Computed values

compound; space group; case; method; share of the equilibrium shape on its main form of face, from slabs that a learned potential relaxed and DFT didn't [%]; elongation of the equilibrium shape, from slabs that a learned potential relaxed and DFT didn't; sphericity of the equilibrium shape, from slabs that a learned potential relaxed and DFT didn't; share of the equilibrium shape on {014}, from slabs that a learned potential relaxed and DFT didn't [%]
CsY2Zr3N6; P-3m1; face: (0 1 4); a learned potential, on slabs that it relaxed and DFT didn't; 63; 1; 0.63; 37